Simulation summary

With B3LYP, we obtain for monoclinic Cs2Al2As2S (C2/m) (at a pressure of 6 GPa) a volume per atom of 26.6 Å³/atom.

With DFT-r2SCAN, we obtain for tetragonal intermetallic Pt2Pd3 (I4/mmm) a heat of formation of -0.03 eV atom⁻¹.

With DFT-r2SCAN, we obtain for rhombohedral Tl3AsSe3 (R3m) a calculated minimum direct band gap of 1.008 eV. Measurements on it find a band gap of 1.3 eV.

With DFT (LDA), we obtain for MgS2 (Pnnm) a calculated bandgap of 1.79 eV.

Calculations on orthorhombic intermetallic AgSn (Cmcm) with DFT-HSE06 (remark: doubtful) yield an average Fermi velocity of 10.66 10⁵ m/s.

Calculations on orthorhombic intermetallic Hf2NiAl (Pmm2) with PET-OMat-S (machine-learned potential) yield a Voigt–Reuss–Hill shear modulus of 24.05 GPa, a Hill Young's modulus EH of 67.35 GPa, a Poisson's ratio νH in the Hill approximation of 0.400, a longitudinal acoustic velocity (polycrystalline average) of 3.719 km s⁻¹, a transverse acoustic velocity vT in polycrystalline form of 1.517 km s⁻¹ and a Debye temperature from elastic constants of 196.6 K.

With DFT-r2SCAN, we obtain for Sc3Ru2Si (P4/mmm) a product of resistivity and electron mean free path along the c direction of 30.33 10⁻¹⁶ Ω m².

With DFT-r2SCAN, we obtain for cubic intermetallic CaAl2La (Fm-3m) a density of states N(E) averaged over approximately EF ± 0.2 eV of 0.650 states/eV per atom, an average Fermi velocity of 5.088 10⁵ m/s, a directionally averaged bare plasma frequency of 4.375 eV and a mean ρ0 × λ over crystal directions of 15.22 10⁻¹⁶ Ω m².

Calculations on hexagonal ordered Sc2In0.5Al0.5 (P-6m2) with TM yield a density of states N(E) averaged over approximately EF ± 0.2 eV of 1.306 states/eV per atom.

Calculations on hexagonal intermetallic BaNi (P63/mmc) with r2SCAN+rVV10 yield a density of states N(E) averaged over approximately EF ± 0.2 eV of 0.736 states/eV per atom.

With DFT-PBEsol, we obtain for tetragonal BeCu2GeTe4 (I-42m) (in the BeCu2SiTe4 lattice) (remark: without LO-TO splitting) a highest Γ-point phonon frequency of 489 cm⁻¹.

Calculations on tetragonal Y2SiMoO8 (I-4) (under biaxial strain of +2.4% in the (001) plane) with DFT-HSE06 yield a calculated minimum direct band gap of 3.804 eV.

Calculations on rhombohedral intermetallic LaAgAu3In (R3m) with MACE-MPA-0 (machine-learned potential) yield a Voigt–Reuss–Hill shear modulus of 15.03 GPa, a Hill Young's modulus EH of 42.33 GPa, a highest zone-center phonon frequency of the computed cell of 182.8 cm⁻¹, a Poisson's ratio νH in the Hill approximation of 0.408, a longitudinal acoustic velocity (polycrystalline average) of 2.816 km s⁻¹ and a transverse acoustic velocity vT in polycrystalline form of 1.111 km s⁻¹.

Calculations on Ir2CuPt (Fm-3m) with RPA@r2SCAN yield a heat of formation of 0.30 eV atom⁻¹.

With PET-OMat-S (machine-learned potential), we obtain for tetragonal Ni2GaSi (nickel gallium silicide) (P4/mmm) a wavenumber of the lowest-lying optical phonon at the Brillouin zone centre (negative if imaginary) of 117.1 cm⁻¹.

With DFT-r2SCAN, we obtain for monoclinic KLa2RuO6 (potassium lanthanum ruthenium oxide) (C2/m) (remark: not the ground state) a heat of formation of -2.51 eV atom⁻¹.

Calculations on Hf2Co (I4/mcm) with SCAN+rVV10 yield a density of states N(E) averaged over approximately EF ± 0.4 eV of 0.908 states/eV per atom.

Calculations on monoclinic Cu2CdSiS2Se2 (C2) with DFT-PBEsol yield a volume per atom of 20.2 Å³/atom.

Calculations on rhombohedral BAl4Sb3As2 (R3m) with r2SCAN+SOC (remark: doubtful: it includes the strain energy of another functional's geometry) yield a heat of formation of -0.07 eV atom⁻¹.

Calculations on tetragonal ordered W0.5Mo0.5Rh (I4/mmm) with LDA (VWN)+SOC yield a density of states N(E) averaged over approximately EF ± 0.2 eV of 0.518 states/eV per atom and an average Fermi velocity of 6.657 10⁵ m/s.

Calculations on tetragonal Cd2CuInS4 (cadmium copper indium sulfide) (I-42m) with DFT-HSE06 yield a calculated bandgap of 1.49 eV.

Calculations on monoclinic FrAgF5 (francium silver fluoride) (C2/m) with DFT-PBEsol yield a wavenumber of the lowest-lying optical phonon at the Brillouin zone centre (negative if imaginary) of 37.92 cm⁻¹.

Calculations on tetragonal HfTe4 (hafnium telluride) (P4/mcc) with DFT-HSE06 (remark: doubtful: it includes the strain energy of another functional's geometry) yield a heat of formation of -0.60 eV atom⁻¹.

With HISS, we obtain for rhombohedral intermetallic MnFe2Pt (R-3m) (in the MnFe2Ni lattice) a calculated bandgap of 0.00 eV.